DFT results

PBEsol+DMFT predicts that cubic BaFeO3 (at a pressure of 3 GPa) has a maximum dynamically screened moment of a d shell in the paramagnetic state of 3.785 μB and a largest instantaneous d-shell moment m_inst of 3.944 μB.

PBEsol+DMFT predicts that CuSiSO2 in Pmc2_1 has a maximum dynamically screened moment of a d shell in the paramagnetic state of 0.049 μB, a largest instantaneous d-shell moment m_inst of 0.386 μB and a QP mass enhancement of 1.022.

PBEsol+DMFT gives Nd2Ni2GeSi in P-6m2 a maximum dynamically screened moment of a d shell in the paramagnetic state of 0.111 μB, a largest instantaneous d-shell moment m_inst of 1.019 μB and a QP mass enhancement of 1.196.

PBEsol+DMFT gives Ta5Ru in Cmmm (+1.5% uniaxial strain along [100]) a maximum dynamically screened moment of a d shell in the paramagnetic state of 0.054 μB, a largest instantaneous d-shell moment m_inst of 1.514 μB and a QP mass enhancement of 1.013.

PBEsol+DMFT predicts that Sc2Mn2CoNi3 in Fmmm has a maximum dynamically screened moment of a d shell in the paramagnetic state of 3.537 μB and a largest instantaneous d-shell moment m_inst of 3.688 μB.

PBEsol+DMFT predicts that SrRhGa3 in I4mm has a maximum dynamically screened moment of a d shell in the paramagnetic state of 0.037 μB, a largest instantaneous d-shell moment m_inst of 1.121 μB and a QP mass enhancement of 1.034.

PBEsol+DMFT predicts that Ta3W2Ru in P4/mmm has a maximum dynamically screened moment of a d shell in the paramagnetic state of 0.078 μB, a largest instantaneous d-shell moment m_inst of 1.495 μB and a QP mass enhancement of 1.024.

PBEsol+DMFT predicts that TiPt4Al in Cmmm (+3% (001) biaxial strain, out-of-plane dimension fixed) has a maximum dynamically screened moment of a d shell in the paramagnetic state of 0.066 μB, a largest instantaneous d-shell moment m_inst of 1.524 μB and a QP mass enhancement of 1.044.

PBEsol+DMFT gives TaVB4 in P6/mmm (1/1 SL) a maximum dynamically screened moment of a d shell in the paramagnetic state of 0.222 μB, a largest instantaneous d-shell moment m_inst of 1.795 μB and a QP mass enhancement of 1.173.

PBEsol+DMFT predicts that TiO in P-62m (+4.5% (0001) biaxial strain, out-of-plane dimension fixed) has a maximum dynamically screened moment of a d shell in the paramagnetic state of 0.041 μB, a largest instantaneous d-shell moment m_inst of 1.469 μB and a QP mass enhancement of 1.267.

PBEsol+DMFT predicts that Ni4LiSb in C2/m has a maximum dynamically screened moment of a d shell in the paramagnetic state of 0.147 μB, a largest instantaneous d-shell moment m_inst of 0.991 μB and a QP mass enhancement of 1.676.

PBEsol+DMFT predicts that CrMn2Ru in Fm-3m (on the lattice of CrMn2Ni) (remark: doubtful: a control may not isolate what it is meant to, or may not be quite as described) has a maximum dynamically screened moment of a d shell in the paramagnetic state of 2.783 μB and a largest instantaneous d-shell moment m_inst of 3.186 μB.

PBEsol+DMFT gives V2PdCuS4 in P-3m1 a maximum dynamically screened moment of a d shell in the paramagnetic state of 0.215 μB, a largest instantaneous d-shell moment m_inst of 1.817 μB and a QP mass enhancement of 1.329.

PBEsol+DMFT gives Sc2FeAuC in P4/mmm (at a pressure of 4 GPa) a maximum dynamically screened moment of a d shell in the paramagnetic state of 0.408 μB, a largest instantaneous d-shell moment m_inst of 1.799 μB and a QP mass enhancement of 1.339.